Calculated properties

Crystal	System	Functional	Remark	Smallest-magnitude principal value of the ¹⁷⁷Hf hyperfine tensor [MHz]	¹⁷⁷Hf principal hyperfine coupling constant (middle by magnitude) [MHz]	¹⁷⁷Hf principal hyperfine coupling constant (largest in magnitude) [MHz]
monoclinic hafnium oxide	strontium-zirconium pair (SrHf–ZrHf), charge -1, spin 1/2, about C1 symmetry, nucleus: Hf with 7 O at 2.04 to 2.21 Å, 3.09 Å from the atom with the most spin	DFT-HSE06	the isotropic part lacks core polarization	-6.33	-6.42	-7.25